{"compound": "YV₈Sb₅", "space_group": "Pmmn, orthorhombic", "method": "GGA-PBE", "maximum site-projected spin moment [Bohr magnetons]": 0.000}